DFT results

* NiAs-type CuSn: DFT-r2SCAN electronic density of states near the Fermi level (within about 0.2 eV) 0.293 states/eV per atom, avg. Fermi velocity v_F 11.85 10⁵ m/s
* Cu3AgCo [Imm2, orthorhombic]: DFT-PBE electronic density of states near the Fermi level (within about 0.2 eV) 0.920 states/eV per atom, spin polarisation near the Fermi level -66.87 %, max. atomic spin moment m_s 1.707 μB
* PdCoFe2 [P4/mmm, tetragonal], (110) surface, t_film = 3.9 Å: DFT-PBE electronic density of states near the Fermi level (within about 0.2 eV) 0.907 states/eV per atom, spin polarisation near the Fermi level -61.89 %
* Al4Ba [I4/mmm, tetragonal], (100) surface, t_film = 6.8 Å: DFT-r2SCAN electronic density of states near the Fermi level (within about 0.2 eV) 0.603 states/eV per atom